DFT results

At the r2SCAN level, SrPtIO<sub>6</sub> (P312) shows a calculated smallest direct gap of 0.60 eV and a calculated fundamental gap including spin–orbit effects of 0.35 eV.

According to r²SCAN+rVV10, Cs<sub>3</sub>OsCl<sub>7</sub> (P4/mbm) has an electric field gradient (EFG) V<sub>zz</sub> at osmium nuclei of 41.0 ×10²¹ V/m², an electric field gradient asymmetry η at the osmium nucleus of 0.04, an Os quadrupolar coupling constant C<sub>Q</sub> (absolute value) of 854 MHz and a position of the highest-frequency peak in the osmium NQR spectrum of 427 MHz.

At the r²SCAN+rVV10 level, Ba5P3 (P63/mcm) shows an E<sub>f</sub> of -1.2 eV/atom.

According to r²SCAN with HSE06 band edges, the point defect Lu<sub>V</sub> in scheelite-type LuVO<sub>4</sub> (I4<sub>1</sub>/a) (in the growth regime where the defect forms most readily) has an E<sub>form</sub> at the VBM (q = +3) of 0.62 eV, an E<sub>form</sub> at the VBM (q = +1) of 3.14 eV, an E<sub>form</sub> at the VBM (q = -1) of 5.23 eV and an E<sub>form</sub> at the VBM (q = -2) of 6.85 eV.